Computed values

formula, system, theory, remark, result
gaseous RuCpCl(CO), name: carbonylchloro(cyclopentadienyl)ruthenium, ωB97M-V//ωB97X-D3(BJ), -, proportion of Ru 4d character in the extra electron's orbital in the optimised anion structure 58 %; proportion of C 2p character in the extra electron's orbital in the optimised anion structure 30 %; proportion of Cl 3p character in the extra electron's orbital in the optimised anion structure 7 %; RMS orbital radius of the additional electron in the relaxed negative ion 1.8 angstrom
gaseous RuBr(CO)3, name: bromotricarbonylruthenium, ωB97M-V//ωB97X-D3(BJ), -, proportion of Ru 4d character in the extra electron's orbital in the optimised anion structure 76 %; proportion of Ru 5s character in the extra electron's orbital in the optimised anion structure 10 %; proportion of C 2p character in the extra electron's orbital in the optimised anion structure 7 %; proportion of O 2p character in the extra electron's orbital in the optimised anion structure 5 %; RMS orbital radius of the additional electron in the relaxed negative ion 1.4 angstrom
gaseous RuS2, name: ruthenium disulfide, ωB97M-V//ωB97X-D3(BJ), a ground state's spin is unsure, proportion of Ru 4d character in the extra electron's orbital in the optimised anion structure 82 %; proportion of S 3p character in the extra electron's orbital in the optimised anion structure 12 %; proportion of Ru 5s character in the extra electron's orbital in the optimised anion structure 4 %; RMS orbital radius of the additional electron in the relaxed negative ion 1.3 angstrom
gaseous RuCl2Br2, name: dibromodichlororuthenium, ωB97M-V//ωB97X-D3(BJ), -, proportion of Ru 4d character in the extra electron's orbital in the optimised anion structure 84 %; proportion of Ru 5s character in the extra electron's orbital in the optimised anion structure 9 %; RMS orbital radius of the additional electron in the relaxed negative ion 1.2 angstrom
gaseous Ru(Me-amd)2(CO)2, "name: dicarbonylbis(N,N'-dimethylacetamidinato)ruthenium", ωB97M-V//ωB97X-D3(BJ), -, proportion of Ru 4d character in the extra electron's orbital in the optimised anion structure 63 %; proportion of N 2p character in the extra electron's orbital in the optimised anion structure 16 %; proportion of N 2s character in the extra electron's orbital in the optimised anion structure 6 %; proportion of Ru 5s character in the extra electron's orbital in the optimised anion structure 6 %; RMS orbital radius of the additional electron in the relaxed negative ion 1.7 angstrom
gaseous RuHCl3, name: trichlorohydridoruthenium, ωB97M-V//ωB97X-D3(BJ), a ground state's spin is unsure, proportion of Ru 4d character in the extra electron's orbital in the optimised anion structure 76 %; proportion of Cl 3p character in the extra electron's orbital in the optimised anion structure 23 %; RMS orbital radius of the additional electron in the relaxed negative ion 1.5 angstrom
gaseous RuO(OH)2, name: dihydroxooxoruthenium, ωB97M-V//ωB97X-D3(BJ), -, proportion of Ru 4d character in the extra electron's orbital in the optimised anion structure 70 %; proportion of Ru 5s character in the extra electron's orbital in the optimised anion structure 20 %; proportion of O 2p character in the extra electron's orbital in the optimised anion structure 8 %; RMS orbital radius of the additional electron in the relaxed negative ion 1.4 angstrom
gaseous RuI(CO)2, name: dicarbonyliodoruthenium, ωB97M-V//ωB97X-D3(BJ), -, proportion of Ru 4d character in the extra electron's orbital in the optimised anion structure 79 %; proportion of Ru 5s character in the extra electron's orbital in the optimised anion structure 17 %; RMS orbital radius of the additional electron in the relaxed negative ion 1.3 angstrom
gaseous RuF2Cl2, name: dichlorodifluororuthenium, ωB97M-V//ωB97X-D3(BJ), -, proportion of Ru 4d character in the extra electron's orbital in the optimised anion structure 80 %; proportion of Ru 5s character in the extra electron's orbital in the optimised anion structure 12 %; proportion of Cl 3p character in the extra electron's orbital in the optimised anion structure 6 %; RMS orbital radius of the additional electron in the relaxed negative ion 1.2 angstrom
gaseous Ru(CO)2(CNMe), name: dicarbonyl(methyl isocyanide)ruthenium, ωB97M-V//ωB97X-D3(BJ), -, proportion of Ru 4d character in the extra electron's orbital in the optimised anion structure 37 %; proportion of C 2p character in the extra electron's orbital in the optimised anion structure 26 %; proportion of C 2s character in the extra electron's orbital in the optimised anion structure 12 %; proportion of O 2p character in the extra electron's orbital in the optimised anion structure 7 %; proportion of N 2p character in the extra electron's orbital in the optimised anion structure 6 %; excess-electron orbital weight outside the occupied free-atom shells (relaxed anion) 11 %
gaseous Ru(OH)4, name: tetrahydroxoruthenium, ωB97M-V//ωB97X-D3(BJ), -, proportion of Ru 4d character in the extra electron's orbital in the optimised anion structure 76 %; proportion of Ru 5s character in the extra electron's orbital in the optimised anion structure 15 %; proportion of O 2p character in the extra electron's orbital in the optimised anion structure 8 %; RMS orbital radius of the additional electron in the relaxed negative ion 1.3 angstrom
gaseous RuOBr4, name: tetrabromooxoruthenium, ωB97M-V//ωB97X-D3(BJ), -, proportion of Ru 4d character in the extra electron's orbital in the optimised anion structure 48 %; proportion of O 2p character in the extra electron's orbital in the optimised anion structure 31 %; proportion of Br 4p character in the extra electron's orbital in the optimised anion structure 20 %; RMS orbital radius of the additional electron in the relaxed negative ion 1.7 angstrom